Computed values

Mn2TiO4 (space group Imma) was studied in r²SCAN+U, where its density equals 4.51 g/cm³ and its energy above competing phases equals 25 meV/atom. Experimentally, Mn2TiO4 (β, cubic spinel, Fd-3m) has a density of 4.49 g/cm³ (X-ray density).
tetragonal Ru2VO6 (space group P-421m) was studied in r²SCAN+U, where its density equals 6.24 g/cm³, its energy above competing phases equals 14 meV/atom and its states at Fermi level equals 0.23 per eV per atom.
Within r²SCAN+rVV10, triclinic InAlSnO5 (space group P-1) is found to have a density of 5.79 g/cm³, an energy above competing phases of 78 meV/atom and a cohesive energy of 5.32 eV/atom.
Within DFT-r2SCAN, triclinic Zr2GeO6 (space group P-1) is found to have a density of 5.99 g/cm³, an energy above competing phases of 13 meV/atom and a cohesive energy of 6.69 eV/atom.
rhombohedral Mg5Co2Ni6Zn3 (space group R-3m) was studied in DFT-r2SCAN, where its density equals 6.39 g/cm³, its energy above competing phases equals 132 meV/atom, its cohesive energy equals 3.21 eV/atom and its states at Fermi level equals 0.25 per eV per atom.
Within DFT-r2SCAN, trigonal Ni16O31F (space group P3m1) is found to have a density of 4.90 g/cm³ and a cohesive energy of 4.31 eV/atom.
Within DFT-r2SCAN, tetragonal CoAlB (space group I4/mmm) is found to have a density of 5.15 g/cm³, an energy above competing phases of 290 meV/atom, a cohesive energy of 4.90 eV/atom and a states at Fermi level of 0.29 per eV per atom.
cubic LiCo2Ga (space group Fm-3m) (without spin polarization) was studied in DFT-r2SCAN, where its density equals 7.40 g/cm³, its cohesive energy equals 3.35 eV/atom and its states at Fermi level equals 1.253 per eV per atom.